Simulation summary

r²SCAN predicts that Ti3CdTlB4 (#156) has an atomic volume of 12.5 Å³/atom.